Computed values

MnZrSe3 (P2_1/m) / r2SCAN+rVV10 / rms displacement at 298 K (Mn, a) 0.115 Å / rms displacement at 298 K (Mn, b) 0.127 Å / rms displacement at 298 K (Mn, c) 0.116 Å / rms displacement at 298 K (Zr, a) 0.110 Å / rms displacement at 298 K (Zr, b) 0.091 Å / rms displacement at 298 K (Zr, c) 0.096 Å
Ba3Al2F12 (Pnnm) / DFT-r2SCAN / rms displacement at 298 K (F, a) 0.119 Å / rms displacement at 298 K (F, b) 0.122 Å / rms displacement at 298 K (F, c) 0.108 Å
SrCaCdP2 (Cmc21) / r2SCAN+rVV10 / rms displacement at 298 K (Sr, a) 0.094 Å / rms displacement at 298 K (Sr, b) 0.093 Å / rms displacement at 298 K (Sr, c) 0.132 Å / rms displacement at 298 K (Ca, a) 0.093 Å / rms displacement at 298 K (Ca, b) 0.106 Å / rms displacement at 298 K (Ca, c) 0.087 Å
Ca4(CN2)N2 (Pnma) / DFT-r2SCAN / rms displacement at 298 K (N, a) 0.095 Å / rms displacement at 298 K (N, b) 0.115 Å / rms displacement at 298 K (N, c) 0.112 Å
Eu2H3Br (P-3m1) / DFT-r2SCAN / rms displacement at 298 K (Eu, c) 0.097 Å / rms displacement at 298 K (Eu, perpendicular to c) 0.100 Å / rms displacement at 298 K (H, c) 0.177 Å / rms displacement at 298 K (H, perpendicular to c) 0.165 Å / rms displacement at 298 K (Br, c) 0.102 Å / rms displacement at 298 K (Br, perpendicular to c) 0.118 Å
LaFeSi (P4/nmm) / DFT-r2SCAN / rms displacement at 298 K (La, c) 0.097 Å / rms displacement at 298 K (La, perpendicular to c) 0.090 Å / rms displacement at 298 K (Fe, c) 0.097 Å / rms displacement at 298 K (Fe, perpendicular to c) 0.101 Å / rms displacement at 298 K (Si, c) 0.114 Å / rms displacement at 298 K (Si, perpendicular to c) 0.085 Å
BiScTeO6 (P-31c) / DFT-r2SCAN / rms displacement at 298 K (O, c) 0.092 Å / rms displacement at 298 K (O, perpendicular to c) 0.085 Å
Tb3CuSiS7 (P63) / DFT-r2SCAN / rms displacement at 298 K (S, c) 0.088 Å / rms displacement at 298 K (S, perpendicular to c) 0.084 Å